First-principles data

Task: estimate the r2SCAN on HSE06 geometries result for Ta on Hf's site next to interstitial N in monoclinic HfO2 (P21/c) (charge -3, spin 1/2, about C1 symmetry, nucleus: O with 3 Hf at 2.04 to 2.19 Å, part of the defect, 3.21 Å from the atom with the most spin).
Answer: quadrupole coupling eQVzz/h of ¹⁷O 1.99 MHz and net spin on the atom (in its Voronoi cell) 0.038 electrons